Calculated properties

| crystal | space group | functional | computed VBM–CBM gap [eV] |
|---|---|---|---|
| PdAl5 | I4/mcm | PBEsol | 0.00 |